Ag1 In1 Mg2 Se4 (#121), point defect In(Mg) | HSE06 (remark: further charges may be stable) | (+/0) CTL above the VBM: 2.18 eV | (+/0) CTL below the CBM: 0.04 eV
InV0.75P0.25O4 (#63), random-alloy phase | HSE06 | band gap from the valence band maximum to the conduction band edge near k = (0.2, 1, 0): 4.79 eV | energy gap to the conduction band edge at the Γ point: 4.99 eV | band gap from the valence band maximum to the conduction band edge near k = (0, 0, 0.25): 5.08 eV